Simulation summary

r2SCAN+rVV10//rev-vdW-DF2 gives the reaction CH3C(CH)CH3* → CH3C(C)CH3* + H* on Ru(10-11) (remark: the same calculation in rev-vdW-DF2 missed its lab check) a transition-state energy relative to the adsorbed reactant of 0.16 eV.

PBEsol ΔSCF on r2SCAN+rVV10 geometries predicts that a surface Si atom (bonded to 3 Co and Si, and to N of the adsorbate; 0.1 Å above the adsorbate-free surface's top heavy atom) beside intact adsorbed HfCp(NMe2)3 on clean Si-Co-Si trilayer-terminated CoSi2(111) (coverage 0.91 per nm²) (remark: its lab check passed, but had no case like this) has a Si 2p3/2 core-level binding energy relative to EF (calibrated against one experimental peak) of 99.56 eV and a Si 2p3/2 core-level shift with respect to the substrate line of -0.02 eV.

DFT (r2SCAN) gives a Zn atom (bonded to 4 O; to 5 O without the defect; 3.59 Å from the defect) at an O vacancy holding two H (charge +2; as one H on metal and a hydroxyl; the missing O was bonded to 3 In; nearest metals In at 2.0 Å, In at 2.1 Å, In at 2.3 Å, Zn at 3.1 Å and In at 3.2 Å) in a-InGaZnO4 (remark: such values missed their lab check; a learned potential made the glass) an electric quadrupole interaction constant C_Q(⁶⁷Zn) of -23.6 MHz and a ηQ of 0.49.

HSE06 on r2SCAN geometries gives 3C-SiC (F-43m) with P on 6.25% of the C sites (3.0×10²¹ cm⁻³) (periodic array of neutral dopants, at the undoped r2SCAN lattice, no spin-orbit coupling) (remark: not checked against measurements) an εF − εc for rigid undoped-host bands at matched electron concentration of 0.983 eV and a Fermi-level DOS of the undoped crystal in the rigid-band approximation (RBA) at the same electron density n of 5.4e+21 per eV per cm³.